Computed values

| Crystal | Symmetry | Case | Functional | Remark | Result |
|---|---|---|---|---|---|
| palladium silicide | P-62m | Au-for-Si substitution (Au_{Si}), the lowest of the inequivalent sites | RPBE on r2SCAN geometries | not checked against measurements | solution energy (against bulk Au and bulk Si) 1.71 eV |
| TiSi | Pnma | La on Ti's site | DFT (r2SCAN) | not checked against measurements | solution energy (against bulk La and bulk Ti) 3.41 eV |
| molybdenum interstitial in amorphous SrTiO3 | - | charge +4, Fermi level at mid-gap, mean over cells' lowest sites | PBEsol on r2SCAN geometries | not checked against measurements; a learned potential made the glass; this method may prefer other sites | solution energy (against bulk Mo) -0.33 eV; solution energy (against a free Mo atom) -7.45 eV |
| Mo3Si | Pm-3n | Ru on Si's site | PBEsol on r2SCAN geometries | not checked against measurements | solution energy (against bulk Ru and bulk Si) 1.96 eV |
| zirconium disilicide | Cmcm | Ni-for-Si substitution (Ni_{Si}), the lowest of the inequivalent sites, rich limits set by the pure elements or spontaneous vacancies, ignoring other compounds | optB86b-vdW on r2SCAN geometries | not checked against measurements | solution energy (Zr-rich, Ni from bulk Ni) -1.07 eV; solution energy (Si-rich, Ni from bulk Ni) -0.07 eV |
| RuAl | Pm-3m | K on Al's site | optB86b-vdW on r2SCAN geometries | not checked against measurements | solution energy (against bulk K and bulk Al) 7.52 eV |
| Ti2CN | I41/amd | interstitial Ir, an ordered alloy | PBEsol on r2SCAN geometries | not checked against measurements | solution energy (against bulk Ir) 9.75 eV |
| tungsten mononitride | Pm-3m | Ir-for-N substitution (Ir_{N}) | DFT (r2SCAN) | not checked against measurements | solution energy (against bulk Ir and N2) 4.27 eV |
| niobium interstitial in amorphous Si3N4 | - | charge +4, Fermi level at mid-gap, mean over cells' lowest sites | DFT (r2SCAN) | not checked against measurements; a learned potential made the glass; the guest binds to a flaw of the glass in some cells | solution energy (against bulk Nb) 5.05 eV; solution energy (against a free Nb atom) -1.37 eV |
| Fe-atom interstitial in amorphous SiCN:H film material with hydrogen concentration of 39 at.% | - | charge +2, Fermi level at mid-gap, mean over cells' lowest sites | DD-PBE0 on r2SCAN geometries | not checked against measurements; the glass is a bond-switching model; the glass settled further in some cells | solution energy (against a free Fe atom) -0.53 eV |
| single Rh impurity atom in a borosilicate glass of composition four B to 15 Si | - | charge +3, Fermi level at mid-gap, mean over cells' lowest sites | r2SCAN+rVV10 on r2SCAN geometries | not checked against measurements; the glass is a bond-switching model | solution energy (against bulk Rh) 10.86 eV; solution energy (against a free Rh atom) 5.07 eV |
| molybdenum monocarbide | P-6m2 | Zn-for-C substitution (Zn_{C}), rich limits set by the pure elements or spontaneous vacancies, ignoring other compounds | RPBE on r2SCAN geometries | not checked against measurements | solution energy (Mo-rich, Zn from bulk Zn) 5.30 eV; solution energy (C-rich, Zn from bulk Zn) 5.67 eV |